First-principles data

orthorhombic RuIrZn$_6$ (Pmm2) was studied in DFT-r2SCAN, where its imaginary part of the dielectric constant due to interband transitions at 0.5 eV equals 43, its imaginary part of the dielectric constant due to interband transitions at 0.75 eV equals 48, its imaginary part of the dielectric constant due to interband transitions at 1 eV equals 37, its imaginary part of the dielectric constant due to interband transitions at 1.25 eV equals 31, its imaginary part of the dielectric constant due to interband transitions at 1.5 eV equals 23 and its imaginary part of the dielectric constant due to interband transitions at 2 eV equals 23. Within DFT-r2SCAN, cubic Fe$_2$GaSi (Pm-3m) is found to have an imaginary part of the dielectric constant due to interband transitions at 3 eV of 16 and an imaginary part of the dielectric constant due to interband transitions at 5 eV of 7.5. orthorhombic Mg$_2$Rh$_3$Ge (Cmmm) was studied in DFT-r2SCAN, where its imaginary part of the dielectric constant due to interband transitions at 0.5 eV equals 28, its imaginary part of the dielectric constant due to interband transitions at 0.75 eV equals 28, its imaginary part of the dielectric constant due to interband transitions at 1 eV equals 27, its imaginary part of the dielectric constant due to interband transitions at 1.25 eV equals 25, its imaginary part of the dielectric constant due to interband transitions at 1.5 eV equals 24 and its imaginary part of the dielectric constant due to interband transitions at 2 eV equals 18. Within DFT-r2SCAN, cubic CrCu$_7$ (Fm-3m) is found to have an imaginary part of the dielectric constant due to interband transitions at 3 eV of 9.2 and an imaginary part of the dielectric constant due to interband transitions at 5 eV of 5.5. Within DFT-r2SCAN, La3Ni3Ir (Cmcm) is found to have an imaginary part of the dielectric constant due to interband transitions at 3 eV of 16 and an imaginary part of the dielectric constant due to interband transitions at 5 eV of 7.2. orthorhombic Ca$_2$Cu$_3$In (Fmmm) was studied in DFT-r2SCAN, where its imaginary part of the dielectric constant due to interband transitions at 3 eV equals 6.1 and its imaginary part of the dielectric constant due to interband transitions at 5 eV equals 3.7. Within DFT-r2SCAN, hexagonal Zr$_2$Fe$_3$Sn (P6$_3$/mmc) is found to have an imaginary part of the dielectric constant due to interband transitions at 0.5 eV of 47, an imaginary part of the dielectric constant due to interband transitions at 0.75 eV of 46, an imaginary part of the dielectric constant due to interband transitions at 1 eV of 40, an imaginary part of the dielectric constant due to interband transitions at 1.25 eV of 39, an imaginary part of the dielectric constant due to interband transitions at 1.5 eV of 34 and an imaginary part of the dielectric constant due to interband transitions at 2 eV of 21. Within DFT-r2SCAN, hexagonal CeMgPt (P-62m) is found to have an imaginary part of the dielectric constant due to interband transitions at 0.5 eV of 83, an imaginary part of the dielectric constant due to interband transitions at 0.75 eV of 43, an imaginary part of the dielectric constant due to interband transitions at 1 eV of 36, an imaginary part of the dielectric constant due to interband transitions at 1.25 eV of 27, an imaginary part of the dielectric constant due to interband transitions at 1.5 eV of 20 and an imaginary part of the dielectric constant due to interband transitions at 2 eV of 16. rhombohedral Pd$_2$AuGe$_4$ (R-3m) was studied in DFT-r2SCAN, where its imaginary part of the dielectric constant due to interband transitions at 3 eV equals 11 and its imaginary part of the dielectric constant due to interband transitions at 5 eV equals 6.2. orthorhombic BaRuSb$_2$ (Cmcm) was studied in r2SCAN+rVV10, where its imaginary part of the dielectric constant due to interband transitions at 0.5 eV equals 42, its imaginary part of the dielectric constant due to interband transitions at 0.75 eV equals 32, its imaginary part of the dielectric constant due to interband transitions at 1 eV equals 22, its imaginary part of the dielectric constant due to interband transitions at 1.25 eV equals 15, its imaginary part of the dielectric constant due to interband transitions at 1.5 eV equals 13 and its imaginary part of the dielectric constant due to interband transitions at 2 eV equals 12. Within DFT-r2SCAN, orthorhombic Ca$_3$Au$_9$Sb$_2$ (Immm) is found to have an imaginary part of the dielectric constant due to interband transitions at 3 eV of 7.7 and an imaginary part of the dielectric constant due to interband transitions at 5 eV of 5.7. Zr5RuRh2 (Pbam) was studied in DFT-r2SCAN, where its imaginary part of the dielectric constant due to interband transitions at 3 eV equals 17 and its imaginary part of the dielectric constant due to interband transitions at 5 eV equals 12. tetragonal ordered NiIn$_{0.5}$Ga$_{0.5}$ (P4/mmm) was studied in DFT-r2SCAN, where its imaginary part of the dielectric constant due to interband transitions at 3 eV equals 8.7 and its imaginary part of the dielectric constant due to interband transitions at 5 eV equals 16. cubic Tm$_5$Mg$_{24}$ (I-43m) was studied in DFT-r2SCAN, where its imaginary part of the dielectric constant due to interband transitions at 0.5 eV equals 140, its imaginary part of the dielectric constant due to interband transitions at 0.75 eV equals 83, its imaginary part of the dielectric constant due to interband transitions at 1 eV equals 42, its imaginary part of the dielectric constant due to interband transitions at 1.25 eV equals 34, its imaginary part of the dielectric constant due to interband transitions at 1.5 eV equals 27 and its imaginary part of the dielectric constant due to interband transitions at 2 eV equals 15. tetragonal Sr$_2$Pd$_4$GeP$_3$ (P-4m2) was studied in DFT-r2SCAN, where its imaginary part of the dielectric constant due to interband transitions at 3 eV equals 3.6 and its imaginary part of the dielectric constant due to interband transitions at 5 eV equals 6.7. Within DFT-r2SCAN, Pd2AuSn2 (P-3m1) is found to have an imaginary part of the dielectric constant due to interband transitions at 3 eV of 8.1 and an imaginary part of the dielectric constant due to interband transitions at 5 eV of 6.0. orthorhombic VIr$_5$ (Cmmm) was studied in DFT-r2SCAN, where its imaginary part of the dielectric constant due to interband transitions at 3 eV equals 25 and its imaginary part of the dielectric constant due to interband transitions at 5 eV equals 9.0. orthorhombic Hf$_6$MnZn$_5$ (Immm) was studied in DFT-r2SCAN, where its imaginary part of the dielectric constant due to interband transitions at 3 eV equals 17 and its imaginary part of the dielectric constant due to interband transitions at 5 eV equals 8.0. Within DFT-r2SCAN, PdPt7Si2 (I4/mmm) is found to have an imaginary part of the dielectric constant due to interband transitions at 0.5 eV of 93, an imaginary part of the dielectric constant due to interband transitions at 0.75 eV of 58, an imaginary part of the dielectric constant due to interband transitions at 1 eV of 39, an imaginary part of the dielectric constant due to interband transitions at 1.25 eV of 29, an imaginary part of the dielectric constant due to interband transitions at 1.5 eV of 26 and an imaginary part of the dielectric constant due to interband transitions at 2 eV of 17. tetragonal BaMg$_2$GaSi (I4mm) was studied in DFT-r2SCAN, where its imaginary part of the dielectric constant due to interband transitions at 3 eV equals 14 and its imaginary part of the dielectric constant due to interband transitions at 5 eV equals 5.4. Within r2SCAN+rVV10, orthorhombic ordered AgTe$_{0.5}$Se$_{0.25}$S$_{1.25}$ (Amm2) is found to have an imaginary part of the dielectric constant due to interband transitions at 0.5 eV of 6.5, an imaginary part of the dielectric constant due to interband transitions at 0.75 eV of 2.7, an imaginary part of the dielectric constant due to interband transitions at 1 eV of 2.2, an imaginary part of the dielectric constant due to interband transitions at 1.25 eV of 6.7, an imaginary part of the dielectric constant due to interband transitions at 1.5 eV of 9.9 and an imaginary part of the dielectric constant due to interband transitions at 2 eV of 9.3. Within DFT-r2SCAN, tetragonal Co$_4$Rh$_3$ (I4/mmm) is found to have an imaginary part of the dielectric constant due to interband transitions at 3 eV of 16 and an imaginary part of the dielectric constant due to interband transitions at 5 eV of 5.1. Within DFT-r2SCAN, tetragonal La$_2$Ni$_4$ZnP$_3$ (P-4m2) is found to have an imaginary part of the dielectric constant due to interband transitions at 3 eV of 11 and an imaginary part of the dielectric constant due to interband transitions at 5 eV of 8.9. Within DFT-r2SCAN, cubic TiFe$_2$Ir (F-43m) is found to have an imaginary part of the dielectric constant due to interband transitions at 3 eV of 20 and an imaginary part of the dielectric constant due to interband transitions at 5 eV of 8.7.